Simulation summary

According to DFT-r2SCAN, Sc2HfPt3 (Immm) has a plasma energy ħω_p of 3.88 eV, a root mean square (RMS) electron velocity on the Fermi surface of 4.53 ×10⁵ m/s, a λ × ρ0 of 16.6 ×10⁻¹⁶ Ω m², a smallest principal plasma frequency of 2.32 eV, a highest plasma frequency ωp in any direction of 5.09 eV and a ρλ along the most favorable axis of 10.6 ×10⁻¹⁶ Ω m².